Calculated properties

compound  system  functional  remark  result
the sublimation Er2(C2H12B2N)6(s) → Er2(C2H12B2N)6(g) (C2H12B2N has SMILES [BH3-][N+]([BH3-])(C)C)  molecular crystal, space group Pna21, 4 formula units per primitive cell, an ordered model of a disordered crystal  r2SCAN-D4//rev-vdW-DF2  the same calculation in rev-vdW-DF2 missed its lab check on differences between like compounds  electronic sublimation energy (no vibrational corrections) 168.5 kJ/mol; latent heat of sublimation at 298 K, estimated by subtracting 2RT from the static energy 163.5 kJ/mol; ΔE_disp (D4 part of the static sublimation energy) 113.0 kJ/mol
solid Ru(C17H29)(CO)2H (C17H29 has SMILES CC(C)c1c[c-](C(C)C)c(C(C)C)c1C(C)C)  ordered representation of a disordered molecular crystal, in space group C2/c, primitive cell containing 4 formula units  r2SCAN-D4//rev-vdW-DF2  the same calculation in rev-vdW-DF2 missed its lab check on differences between like compounds  electronic sublimation energy (no vibrational corrections) 104.6 kJ/mol; enthalpy of sublimation at 298 K 100.1 kJ/mol; ΔE_disp (D4 part of the static sublimation energy) 71.3 kJ/mol
solid-to-gas transition 2 CdI2 → Cd2I4  layered crystal, P3m1, 13 formula units in the primitive cell  rev-vdW-DF2  this method missed its lab check on differences between like compounds; this functional's sublimation energies depend on the pseudopotentials  electronic sublimation energy (no vibrational corrections) 201.7 kJ/mol; latent heat of sublimation at 298 K, estimated by subtracting 2RT from the static energy 196.7 kJ/mol
the sublimation 1/2 Ga2(NHtBu)2(NMe2)4(s) → GaC8H22N3(g)  molecular crystal, space group P21/c, 2 formula units per primitive cell, hypothetical packing copied from the Al analogue  r2SCAN+rVV10//rev-vdW-DF2  the same calculation in rev-vdW-DF2 missed its lab check on differences between like compounds  electronic sublimation energy (no vibrational corrections) 178.7 kJ/mol; latent heat of sublimation at 298 K, estimated by subtracting 2RT from the static energy 173.7 kJ/mol
solid Re(C5H4I)(CO)3 (C5H4I has SMILES Ic1cc[cH-]c1)  molecular crystal structure, sp. gr. P212121, primitive cell containing 4 f.u.  rev-vdW-DF2  this method missed its lab check on differences between like compounds; this functional's sublimation energies depend on the pseudopotentials  electronic sublimation energy (no vibrational corrections) 100.9 kJ/mol; enthalpy of sublimation at 298 K 95.7 kJ/mol; negative of the intermolecular contribution to the lattice energy (−U_inter) 102.2 kJ/mol; molecular relaxation energy (gas-phase minimum minus isolated molecule at its crystal geometry) -1.3 kJ/mol
sublimation 1/3 Cu3(C9H15N2)3(s) → CuC9H15N2(g) (C9H15N2 has SMILES CC(C)c1cc(C(C)C)[n-]n1)  molecular solid, space group: P21/c, formula units per primitive cell: 4  rev-vdW-DF2  this method missed its lab check on differences between like compounds; this functional's sublimation energies depend on the pseudopotentials  electronic sublimation energy (no vibrational corrections) 346.6 kJ/mol; latent heat of sublimation at 298 K, estimated by subtracting 2RT from the static energy 341.6 kJ/mol
solid Al(CNtBu)(tBu)3  molecular solid, space group: P21/c, formula units per primitive cell: 8  r2SCAN-D4//rev-vdW-DF2  the same calculation in rev-vdW-DF2 missed its lab check on differences between like compounds  electronic sublimation energy (no vibrational corrections) 103.4 kJ/mol; latent heat of sublimation at 298 K, estimated by subtracting 2RT from the static energy 98.4 kJ/mol; ΔE_disp (D4 part of the static sublimation energy) 65.3 kJ/mol
solid Lu(C10H10F7O2)3(bipy) (C10H10F7O2 has SMILES CC(C)(C)C(=O)C=C([O-])C(F)(F)C(F)(F)C(F)(F)F)  P21/c molecular solid, 4 f.u. in each primitive cell, hypothetical packing borrowed from the analogous dysprosium compound  PBE0-D4//rev-vdW-DF2  the same calculation in rev-vdW-DF2 missed its lab check on differences between like compounds  electronic sublimation energy (no vibrational corrections) 159.4 kJ/mol; latent heat of sublimation at 298 K, estimated by subtracting 2RT from the static energy 154.4 kJ/mol; ΔE_disp (D4 part of the static sublimation energy) 186.9 kJ/mol
solid Mn(C11H21Si2)2 (C11H21Si2 has SMILES C[Si](C)(C)c1cc[c-]([Si](C)(C)C)c1)  molecular solid, space group: P21/c, formula units per primitive cell: 4  PBE0-D4//rev-vdW-DF2  the same calculation in rev-vdW-DF2 missed its lab check on differences between like compounds  electronic sublimation energy (no vibrational corrections) 128.7 kJ/mol; latent heat of sublimation at 298 K, estimated by subtracting 2RT from the static energy 123.7 kJ/mol; ΔE_disp (D4 part of the static sublimation energy) 156.4 kJ/mol
the sublimation 1/2 Ni2(C8H20O4Sb)4(s) → NiC16H40O8Sb2(g)  molecular crystal, space group P-1, 1 formula unit per primitive cell  rev-vdW-DF2  this method missed its lab check on differences between like compounds; this functional's sublimation energies depend on the pseudopotentials  electronic sublimation energy (no vibrational corrections) 205.9 kJ/mol; latent heat of sublimation at 298 K, estimated by subtracting 2RT from the static energy 201.0 kJ/mol
solid Cr(C9H12O3)(CO)3 (C9H12O3 has SMILES COc1cc(OC)cc(OC)c1)  molecular solid, space group: R3c, formula units per primitive cell: 2  rev-vdW-DF2  this method missed its lab check on differences between like compounds; this functional's sublimation energies depend on the pseudopotentials  electronic sublimation energy (no vibrational corrections) 135.4 kJ/mol; enthalpy of sublimation at 298 K 128.5 kJ/mol; negative of the intermolecular contribution to the lattice energy (−U_inter) 145.6 kJ/mol; molecular relaxation energy (gas-phase minimum minus isolated molecule at its crystal geometry) -10.3 kJ/mol
solid Zr(C8H14NO2)2(NEt2)2 (C8H14NO2 has SMILES COCCN=C(C)C=C(C)[O-])  molecular solid, space group: P21/c, formula units per primitive cell: 4  PBE0-D4//rev-vdW-DF2  the same calculation in rev-vdW-DF2 missed its lab check on differences between like compounds  electronic sublimation energy (no vibrational corrections) 125.5 kJ/mol; latent heat of sublimation at 298 K, estimated by subtracting 2RT from the static energy 120.5 kJ/mol; ΔE_disp (D4 part of the static sublimation energy) 155.5 kJ/mol
solid Cr(C9H21OSi)4 (C9H21OSi has SMILES CC(C)(C)[Si](C)([O-])C(C)(C)C)  molecular crystal, space group C2/c, 2 formula units per primitive cell, an ordered model of a disordered crystal  PBE0-D4//rev-vdW-DF2  the same calculation in rev-vdW-DF2 missed its lab check on differences between like compounds  electronic sublimation energy (no vibrational corrections) 146.5 kJ/mol; latent heat of sublimation at 298 K, estimated by subtracting 2RT from the static energy 141.5 kJ/mol; ΔE_disp (D4 part of the static sublimation energy) 190.4 kJ/mol
solid AlCe(OtBu)7  molecular crystal, space group R3, 1 formula unit per primitive cell  PBE0-D4//rev-vdW-DF2  the same calculation in rev-vdW-DF2 missed its lab check on differences between like compounds  electronic sublimation energy (no vibrational corrections) 124.1 kJ/mol; enthalpy of sublimation at 298 K 121.8 kJ/mol; ΔE_disp (D4 part of the static sublimation energy) 149.8 kJ/mol